Crystal  System  Method  Remark  Result
dissociation step *Si(CH3)(OH) → *SiCH3 + *OH on the (110) facet of Mo  -  r2SCAN+rVV10//rev-vdW-DF2  not checked against measurements  reaction energy at infinite separation of the adsorbed species -0.80 eV
bare (110) face of tungsten  reaction Hf(MeCp)2Me(OMe) → Hf(MeCp)2(OMe)* + Me* (Hf(MeCp)2Me(OMe) = methoxo(methyl)bis(methylcyclopentadienyl)hafnium), in-plane cell area 1.13 nm²  RPBE//r2SCAN+rVV10  not checked against measurements  reaction energy to the adsorbed products relative to the separated reactants (annealed surface) -0.85 eV
decomposition of adsorbed IrO(acac) to adsorbed Ir(acac) and an adsorbed O atom on Ir(111)  acac: acetylacetonate  optB88-vdW//rev-vdW-DF2  this method puts whole depositions too far uphill  reaction energy at infinite separation of the adsorbed species 0.02 eV
surface reaction cyclo[CH(SiH)CHCHCHCH](ads) → Cp(ads) + SiH(ads) on Si-terminated PtSi(011) in the b < a < c setting  -  optB88-vdW//rev-vdW-DF2  not checked against measurements  reaction energy at infinite separation of the adsorbed species 0.46 eV
bare TiN(100)  reaction MoO2Cl2 → MoO2Cl* + Cl* at a full inhibitor layer of thiophene (bound by thiophene → C4H3S* + ½ H2; 3.9 per nm²), 1.78 nm² cell  r2SCAN+rVV10  not checked against measurements; its electronic state is in doubt; other bonds change too  reaction energy from the separated reactants to the adsorbed products -2.14 eV
amorphous SiO2 with 4.1 OH per nm²  reaction O-H* + MoF6 → O-MoF5* + HF at a full inhibitor layer of butylphosphonic acid (bound by BuPO3H2 + OH* → PC4H10O3* + H2O; 3.4 per nm²), less one molecule per cell,, 1.45 nm² cell  r2SCAN+rVV10  not checked against measurements; one patch of a glass that a learned potential made; the slab has a lower form  reaction energy from the separated reactants to the adsorbed products -0.09 eV
the reaction acac* + NH3* → Hacac* + NH2* on Ru(10-11)  Hacac: acetylacetone (enol), acac: acetylacetonate  optB88-vdW//rev-vdW-DF2  not checked against measurements  reaction energy at infinite separation of the adsorbed species 0.37 eV
the reaction CH3CH(CH2)NCHCNC(CH2)CH2* + O* → CH3CH(CH)NCHCNC(CH2)CH2* + OH* on Ni(111)  -  optB88-vdW//rev-vdW-DF2  not checked against measurements  reaction energy at infinite separation of the adsorbed species 0.08 eV
TiO2 glass  reaction Ti-O + H2 → Ti-H + H-O of one molecule with one Ti-O bond, bond selected as typical, Ti–O distance 1.92 Å, first shell of 6 O for the attacked Ti and 3 Ti for the leaving O, Ti–O–Ti angles involving the bond 102°, 160°  r2SCAN+rVV10  this method missed its lab check on reaction energies; a learned potential made the glass; other bonds change too; the search is unsure in glasses with a metal; reducing the cations instead may be far more favourable; the attacked bond doesn't fully break  E(product) − E(empty glass) − E(free molecule) 1.63 eV
the reaction Ti(CH3)I3* → TiI3* + CH3* on Al-terminated γ-TiAl(110)  -  r2SCAN+rVV10//rev-vdW-DF2  this method puts whole depositions too far uphill; the slab's lower magnetic state isn't used  reaction energy at infinite separation of the adsorbed species 0.28 eV
bare (111) face of copper  reaction Hf(MeCp)2Me(OMe) → C14H19HfO* + H* (by C-H scission; Hf(MeCp)2Me(OMe) = methoxo(methyl)bis(methylcyclopentadienyl)hafnium), in-plane cell area 1.48 nm²  optB88-vdW//r2SCAN+rVV10  not checked against measurements  reaction energy to the adsorbed products relative to the separated reactants (annealed surface) -0.60 eV
reaction cyclo[CH2CH2CHCHCH]* → CpH* + H* on Ni/Si-terminated NiSi(010) (axes b < a < c)  -  RPBE//rev-vdW-DF2  not checked against measurements  reaction energy at infinite separation of the adsorbed species -0.16 eV
native-oxide model for ruthenium consisting of a disordered RuO2 layer on Ru(0001) with 3.8 OH per square nanometre  reaction Hacac → C5H7O2* + H* (by C-H scission; Hacac = acetylacetone (enol)), in-plane cell area 1.57 nm²  rev-vdW-DF2//r2SCAN+rVV10  not checked against measurements; its electronic state is in doubt; one patch of a glass that a learned potential made  reaction energy from the separated reactants to the adsorbed products -0.75 eV
beta-ZrF4 (100)  ligand transfer F* + SiCl4 → Cl* + SiFCl3, which hands Cl to a top Zr atom (originally bonded to 6 F), 1.54 nm² slab cell  ωB97M-V//r2SCAN+rVV10  not checked against measurements; the product has a lower form  net reaction energy including product desorption, relative to the separated reactants 0.08 eV; energy change on desorption of the gaseous product 0.79 eV
CH2CHCHCO + O → CHCHCHCO + OH reaction with all species adsorbed on Rh(111)  -  RPBE//rev-vdW-DF2  not checked against measurements  reaction energy at infinite separation of the adsorbed species 0.46 eV
aminated monoclinic HfO2 (001), bearing 3.8 bridging NH2 per nm² and 3.8 bridging OH per nm²  etch step *Hf + *OH + HI(g) → *Hf-I + H2O(g) (HI turning OH into H2O), 1.06 nm² slab cell  RPBE//r2SCAN+rVV10  not checked against measurements; other bonds change too; the surface is metastable, as it has a lower form  net reaction energy including product desorption, relative to the separated reactants 0.64 eV; final-state energy before desorption, relative to the separated reactants -0.61 eV; energy change on desorption of the gaseous product 1.25 eV
AlH(CH3)2Cl* dissociation to AlH(CH3)Cl* + CH3* on Al3Ti(110)-Al  -  RPBE//rev-vdW-DF2  this method puts whole depositions too far uphill  reaction energy at infinite separation of the adsorbed species -0.29 eV
reaction cyclo[CH(SiH3)CHCHCHCH]* → cyclo[CH(SiH2)CHCHCHCH]* + H* on Si-terminated C49-TiSi2(021) (axes a < c < b)  -  r2SCAN+rVV10//rev-vdW-DF2  not checked against measurements  reaction energy at infinite separation of the adsorbed species -0.09 eV
the reaction acac* + NH3* → Hacac* + NH2* on Co(0001)  Hacac: acetylacetone (enol), acac: acetylacetonate  rev-vdW-DF2  not checked against measurements  reaction energy at infinite separation of the adsorbed species 0.62 eV
the reaction MoH* + H* → Mo* + H2* on Si-terminated hexagonal MoSi2(10-11)  -  rev-vdW-DF2  this method puts whole depositions too far uphill  reaction energy at infinite separation of the adsorbed species 0.60 eV
elementary step Al(iPr-MeAMD)(C2H5)2* → Al(C2H5)2* + iPr-MeAMD* over CoAl(110) with mixed Al/Co termination  iPr-amd: N,N'-diisopropylacetamidinate  RPBE//rev-vdW-DF2  this method puts whole depositions too far uphill  reaction energy at infinite separation of the adsorbed species -0.44 eV
hydroxylated (-111) surface of monoclinic ZrO2, bearing 4.5 bridging OH groups per square nanometre  reaction OH* + MeSO3H → O3SMe* + H2O (surface group's replacement), in-plane supercell area 1.33 nm²  ωB97M-V//r2SCAN+rVV10  not checked against measurements; the product isn't quite the equation's  overall reaction energy, from separated reactants to separated products -1.89 eV; product-complex energy relative to the separated reactants (products adsorbed, not yet desorbed) -2.05 eV; ΔE_des of the gaseous product 0.16 eV
bare (111) face of platinum  reaction Mo(NtBu)2(NMe2)2 → C12H29MoN4* + H* (by C-H scission; Mo(NtBu)2(NMe2)2 = bis(tert-butylimido)bis(dimethylamido)molybdenum), in-plane cell area 1.07 nm²  RPBE//r2SCAN+rVV10  not checked against measurements; its electronic state is in doubt  reaction energy from the separated reactants to the adsorbed products 0.68 eV
step Al(Me-amd)(C2H5)_ad → Al(Me-amd)_ad + C2H5_ad on the Al/Ni-terminated NiAl(110) slab  Me-amd: N,N'-dimethylacetamidinate  r2SCAN+rVV10//rev-vdW-DF2  this method puts whole depositions too far uphill  reaction energy at infinite separation of the adsorbed species 0.61 eV